Computed values

When an O vacancy with added F near the interface of amorphous SiO2 on amorphous InGaZnO4 (1.2 Å into the amorphous InGaZnO4 from interface 2) is calculated with r²SCAN (remark: one site in one model; not checked against measurements), the binding energy of F relative to a free F atom (positive if bound), charge state +1 before and after binding is 5.89 eV and the detachment energy of fluorine as a free atom when the Fermi level lies at the conduction band edge of amorphous InGaZnO₄ is 5.34 eV.
We ran CCSD(T)//ωB97X-D3(BJ) on gaseous CBr3 (name: tribromomethyl radical) (remark: not checked against measurements) and found that its vertical ionization energy is 8.10 eV, its E(neutral) − E(anion) with both at the neutral equilibrium geometry is 1.07 eV, its adiabatic electron affinity is 2.38 eV and its vertical detachment energy of the anion is 3.29 eV.